Calculated properties

[r2SCAN] nickel monoaluminide (space group Pm-3m, No. 221), free-standing (110) slab, 5.06 nm thick,, conduction along [1-10] at 300 K, 25 atomic planes thick (remark: not checked against measurements): ballistic conductance per unit width = 57.7 G₀/nm, specific ballistic conductance Gb/A = 0.883 ×10¹⁵ S/m², bulk-normalized ballistic conductance per area = 0.859, fraction of bulk conductivity at the same constant scattering time = 0.772
[PBEsol + non-self-consistent spin-orbit coupling on rescaled r²SCAN geometries] Ru2Al3 (space group I4/mmm, No. 139), free-standing (101) slab, 0.66 nm thick,, 11-layer slab, Al-terminated on both sides, outermost Al–Al interlayer spacing 0.58 Å before relaxation, transport along [1-1-1] at 300 K (remark: not checked against measurements): ballistic conductance per unit width = 3.25 G₀/nm, specific ballistic conductance Gb/A = 0.381 ×10¹⁵ S/m², bulk-normalized ballistic conductance per area = 1.20, fraction of bulk conductivity at the same constant scattering time = 1.07
[r2SCAN] scandium trialuminide (space group Pm-3m, No. 221), free-standing (110) slab, 1.3 nm thick,, 9 atomic planes, Al termination on each side, ordered H adsorption on the top surface at 4.2 atoms nm⁻², [001] transport at 300 K (remark: not checked against measurements): ballistic conductance per unit width at E − EF = -0.2 eV = 9.59 G₀/nm, ballistic conductance per unit width at E − EF = -0.1 eV = 10.1 G₀/nm, ballistic conductance per unit width at E − EF = +0.1 eV = 8.91 G₀/nm, ballistic conductance per unit width at E − EF = +0.2 eV = 8.44 G₀/nm
[r2SCAN] tungsten carbide (space group P-6m2, No. 187), free-standing (0001) slab, 0.71 nm thick,, 5 atomic planes, W termination on each side, ordered Cl adsorption on the top surface at 6.8 atoms nm⁻², [1-100] transport at 300 K (remark: not checked against measurements; the adsorbed atoms are so close that they probably repel and overlap): ballistic conductance per unit width = 5.07 G₀/nm, specific ballistic conductance Gb/A = 0.553 ×10¹⁵ S/m², bulk-normalized ballistic conductance per area = 2.09, fraction of bulk conductivity at the same constant scattering time = 1.32, fraction of the adsorbate-free film's ballistic conductance along the same lattice direction = 1.08
[RPBE on rescaled r²SCAN geometries] ZrSi2 (space group Cmcm), free-standing 4.71 nm thick (010) film, 31 atomic layers, both faces Si-terminated and cut 2.14 Å above the next Zr layer, 300 K, current along [100] (remark: not checked against measurements): ballistic conductance per unit width at E − EF = -0.2 eV = 19.0 G₀/nm, ballistic conductance per unit width at E − EF = -0.1 eV = 19.2 G₀/nm, ballistic conductance per unit width at E − EF = +0.1 eV = 22.0 G₀/nm, ballistic conductance per unit width at E − EF = +0.2 eV = 25.1 G₀/nm
[r2SCAN] Os2Al3 (space group I4/mmm), free-standing 3.09 nm thick (101) film, 51 atomic layers, both faces Al-terminated and cut 0.59 Å above the next Al layer, 300 K, current along [010] (remark: not checked against measurements; magnetic here, unlike the bulk, perhaps spuriously; functionals differ widely on its moments): ballistic conductance per unit width = 17.6 G₀/nm, specific ballistic conductance Gb/A = 0.441 ×10¹⁵ S/m², bulk-normalized ballistic conductance per area = 0.826, fraction of bulk conductivity at the same constant scattering time = 0.671, ratio of majority-spin to total ballistic conductance = 53 %
[r2SCAN] Al3Hf (space group I4/mmm, No. 139), free-standing (001) slab, 0.66 nm thick,, D022-ordered, 3-monolayer slab, Al termination at both surfaces, T = 300 K, current parallel to [010] (remark: not checked against measurements): ballistic conductance per unit width at E − EF = -0.2 eV = 3.49 G₀/nm, ballistic conductance per unit width at E − EF = -0.1 eV = 3.80 G₀/nm, ballistic conductance per unit width at E − EF = +0.1 eV = 6.11 G₀/nm, ballistic conductance per unit width at E − EF = +0.2 eV = 6.23 G₀/nm
[RPBE on rescaled r²SCAN geometries] copper dialuminide (space group I4/mcm, No. 140), free-standing (110) slab, 4.8 nm thick,, 45-layer slab, Al-terminated on both sides, outermost Al–Al interlayer spacing 1.35 Å before relaxation, transport along [001] at 300 K (remark: not checked against measurements): ballistic conductance per unit width = 55.0 G₀/nm, specific ballistic conductance Gb/A = 0.869 ×10¹⁵ S/m², bulk-normalized ballistic conductance per area = 0.769, fraction of bulk conductivity at the same constant scattering time = 0.642
[RPBE on rescaled r²SCAN geometries] TaSi2 (space group P6222), free-standing 1.09 nm thick (0001) film, 5 atomic layers, 300 K, current along [10-10] (remark: not checked against measurements): ballistic conductance per unit width at E − EF = -0.2 eV = 7.02 G₀/nm, ballistic conductance per unit width at E − EF = -0.1 eV = 7.78 G₀/nm, ballistic conductance per unit width at E − EF = +0.1 eV = 8.97 G₀/nm, ballistic conductance per unit width at E − EF = +0.2 eV = 7.88 G₀/nm
[RPBE on rescaled r²SCAN geometries] Pt2Al3 (space group P-3m1, No. 164), free-standing (01-12) slab, 0.42 nm thick,, conduction along [01-1-1] at 300 K, 6 atomic planes thick (remark: not checked against measurements): ballistic conductance per unit width = 2.66 G₀/nm, specific ballistic conductance Gb/A = 0.482 ×10¹⁵ S/m², bulk-normalized ballistic conductance per area = 1.11, fraction of bulk conductivity at the same constant scattering time = 0.601
[r2SCAN] titanium (space group P63/mmc, No. 194), free-standing (10-10) slab, 0.76 nm thick,, 6 atomic layers thick, both Ti surface layers 0.85 Å above the subsurface layer as cut, current in the [0001] direction at 300 K (remark: not checked against measurements; a lower magnetic state may have been missed; the relaxation wasn't fully converged; magnetic here, unlike the bulk, perhaps spuriously; functionals differ widely on its moments): ballistic conductance per unit width = 4.79 G₀/nm, specific ballistic conductance Gb/A = 0.486 ×10¹⁵ S/m², bulk-normalized ballistic conductance per area = 0.709, fraction of bulk conductivity at the same constant scattering time = 0.496, ratio of majority-spin to total ballistic conductance = 51 %